DFT results

1. crystalline Ta3MoN4/HfSiO4: r²SCAN (remark: a learned potential made the glass; this method failed its lab check) effective work function of the metal on the dielectric 5.258 eV